DFT results

compound & symmetry & case & method & remark & result \\
\hline
WRu2Pt & Amm2, #38 & (001) in-plane biaxial strain of -3% & DFT-r2SCAN & - & unit-cell parameter a 3.727 angstrom; lattice parameter b 7.553 angstrom; unit cell dimension c 8.045 angstrom; calculated density 17.04 g/cc; mean NN distance 2.613 angstrom; shortest center-to-vertex distance in the W coordination polyhedron 2.573 angstrom \\
ordered Si0.375Ge0.625O2 & P1, #1 & P = 1.5 GPa & DFT-r2SCAN & - & unit-cell parameter a 7.219 angstrom; lattice parameter b 7.281 angstrom; unit cell dimension c 7.363 angstrom; calculated density 3.944 g/cc; mean NN distance 1.659 angstrom; shortest center-to-vertex distance in the Si coordination polyhedron 1.603 angstrom \\
NiCuAl4 & P3m1, #156 & - & DFT-r2SCAN & - & unit-cell parameter a 2.775 angstrom; unit cell dimension c 12.41 angstrom; calculated density 4.619 g/cc; mean NN distance 2.549 angstrom; shortest center-to-vertex distance in the Ni coordination polyhedron 2.452 angstrom; first-shell Ni bond distance (max.) 2.775 angstrom \\
NaLiSc2S4 & P3m1 & -4.5% biaxial strain in the (0001) plane & DFT-HSE06 & - & unit-cell parameter a 3.542 angstrom; unit cell dimension c 26.38 angstrom; calculated density 2.874 g/cc; mean NN distance 2.580 angstrom; shortest center-to-vertex distance in the Li coordination polyhedron 2.579 angstrom; first-shell Li bond distance (max.) 2.694 angstrom \\
MoMnCo6 & P-6m2, #187 & - & DFT-r2SCAN & doubtful & unit-cell parameter a 5.031 angstrom; unit cell dimension c 4.155 angstrom; calculated density 9.197 g/cc; mean NN distance 2.483 angstrom \\
Mn2FeCo4Ni5 & Pmm2, #25 & - & DFT-PBEsol & - & unit-cell parameter a 3.487 angstrom; lattice parameter b 3.512 angstrom; unit cell dimension c 10.33 angstrom; calculated density 9.118 g/cc; mean NN distance 2.439 angstrom; shortest center-to-vertex distance in the Ni coordination polyhedron 2.434 angstrom \\
CoPt2Pd2 & I4/mmm, #139 & P = 5 GPa & DFT-PBEsol & - & unit-cell parameter a 2.688 angstrom; unit cell dimension c 18.97 angstrom; calculated density 16.04 g/cc; mean NN distance 2.623 angstrom; shortest center-to-vertex distance in the Co coordination polyhedron 2.580 angstrom; first-shell Co bond distance (max.) 2.688 angstrom \\
VSn4 & I-42m, #121 & - & DFT-PBEsol & - & unit-cell parameter a 6.040 angstrom; unit cell dimension c 6.477 angstrom; calculated density 7.389 g/cc; mean NN distance 2.720 angstrom; shortest center-to-vertex distance in the V coordination polyhedron 2.720 angstrom; first-shell V bond distance (max.) 2.745 angstrom \\